rhombohedral Ti3CrGe4 (space group #166) by DFT-PBEsol => calculated band gap 0.00 eV
Ta2Ir5Co (space group Amm2) by MS1 => calculated band gap 0.00 eV
rhombohedral Cd3Mg2Se3Te2 (space group #160), at 4 GPa by DFT-HSE06 => calculated band gap 0.00 eV
tetragonal Y2FeO4 (space group #139), at 4 GPa by DFT-r2SCAN => calculated band gap 0.00 eV
Rb4SnPb3Br12 (space group I4/m), on the lattice of Cs4SnPb3Br12 by DFT-r2SCAN => calculated band gap 1.98 eV
Bi2SnTeSe4 (space group P1) by evGW0@r2SCAN => calculated band gap 1.31 eV
Pb4HgTe5 (space group I4/mmm) by OFR2 => calculated band gap 0.00 eV
monoclinic C3H5AuClN (space group #11), at 8 GPa by r2SCAN+rVV10 => calculated band gap 2.92 eV
Ni2SSe (space group P-4m2) by rMGGAC => calculated band gap 0.00 eV
Cs2CuTe2 (space group C2/m), on the lattice of Cs2PdTe2 by vdW-DF => calculated band gap 0.00 eV
monoclinic ZrTiVS6 (space group #8) by HSE06+D3(BJ) (remark: doubtful) => calculated band gap 0.26 eV
rhombohedral ScSiSe3 (space group #148) by r2SCAN+D3(BJ) => calculated band gap 1.47 eV